Simulation summary

According to DFT (r2SCAN), the orthorhombic CaGeO<sub>3</sub> perovskite (001) surface has a specific surface energy of 1.33 J/m^2.

According to DFT (r2SCAN), the Ti<sub>3</sub>Mo<sub>4</sub>C<sub>7</sub> (01-12) surface (R3m) has a specific surface energy of 2.92 J/m^2.

According to DFT (r2SCAN), the CuAl<sub>6</sub>Ge<sub>2</sub> (11-21) surface (P-62m) has a specific surface energy of 0.70 J/m^2.

According to DFT (r2SCAN), the defect pyrochlore TlTaO<sub>3</sub> (111) surface has a specific surface energy of 0.91 J/m^2.

According to r2SCAN+rVV10, the ScAsTe<sub>3</sub> (001) surface (Pnma) has a specific surface energy of 0.16 J/m^2.

According to DFT (r2SCAN), the Be<sub>4</sub>AlPSe<sub>4</sub> (310) surface (Cmc2<sub>1</sub>) has a specific surface energy of 0.53 J/m^2.

According to DFT (r2SCAN), the Mg<sub>3</sub>Sb<sub>2</sub> (114) surface (I4<sub>1</sub>/acd) has a specific surface energy of 0.54 J/m^2.

At the DFT (r2SCAN) level, the 3R-BN (01-18) surface (remark: may be polar) shows a specific surface energy of 3.03 J/m^2.

According to r2SCAN+rVV10, the (0001) surface of Li17Mg5Pd7Ge7Te4 (R3m) has a specific surface energy of 0.40 J/m^2.

At the DFT (r2SCAN) level, the Ca<sub>3</sub>N<sub>2</sub> (111) surface (Pbca) shows a specific surface energy of 1.01 J/m^2.

At the DFT (r2SCAN) level, the (111) facet of orthorhombic BaBeSe4Si (No. 40) shows a specific surface energy of 0.43 J/m^2.

At the DFT-PBEsol level, the BaAg<sub>4</sub>Cd (10-11) surface (P6/mmm) shows a specific surface energy of 0.67 J/m^2.

At the DFT (r2SCAN) level, the LiHf<sub>3</sub>AlC<sub>4</sub> (10-17) surface (R3m) shows a specific surface energy of 1.63 J/m^2.

At the DFT (r2SCAN) level, the Ca<sub>9</sub>Hg<sub>11</sub>O<sub>20</sub> (110) surface (P-1) (remark: may be polar) shows a specific surface energy of 0.65 J/m^2.

At the DFT (r2SCAN) level, the RbSnBi (001) surface (I-42d) shows a specific surface energy of 0.18 J/m^2.

According to r2SCAN+rVV10, the Cd<sub>3</sub>BeSe<sub>4</sub> (100) surface (P-43m) has a specific surface energy of 0.65 J/m^2.

According to DFT-PBEsol, the (100) surface of Pd2InSb (P4/mmm) (remark: perhaps lowered by a distortion) has a specific surface energy of 0.61 J/m^2.

According to DFT (r2SCAN), the (10-10) surface of MoZn2 (P63/mmc) (another cut) has a specific surface energy of 2.12 J/m^2.

According to DFT (r2SCAN), the (11-21) surface of Mn3Co3Ge2Si (P-62m) has a specific surface energy of 1.48 J/m^2.

At the DFT-PBEsol level, the (10-13) surface of CaSc3V2Mo2C8 (P3m1) shows a specific surface energy of 2.18 J/m^2.

At the r2SCAN+rVV10 level, the (ClO<sub>2</sub>)PF<sub>6</sub> (20-1) surface (C2/c) (remark: perhaps lowered by a distortion) shows a specific surface energy of 0.29 J/m^2.

At the r2SCAN+rVV10 level, the beta-BeI<sub>2</sub> (100) surface shows a specific surface energy of 0.22 J/m^2.

At the DFT (r2SCAN) level, the (311) surface of MoSi2 (Fddd) shows a specific surface energy of 1.81 J/m^2.

According to DFT (r2SCAN), the Fe<sub>3</sub>Co<sub>4</sub>Ni<sub>8</sub>Ga (112) surface (I4/mmm) has a specific surface energy of 2.50 J/m^2.